Simulation summary

According to r2SCAN+rVV10, palmierite-type Ba3Nb2O8 (R-3m) has a formation energy from the elements of -3.21 eV/atom.
At the r2SCAN level, the Cr-Mn compound CrMn (Fd-3m) shows a formation energy from the elements of 0.05 eV/atom.
At the r2SCAN level, La2Ni2Zn (Immm) shows a formation energy from the elements of -0.32 eV/atom.
According to r2SCAN, Ba2Pt3H12 (barium platinum hydride) (I4/mmm) has a formation energy from the elements of -0.30 eV/atom.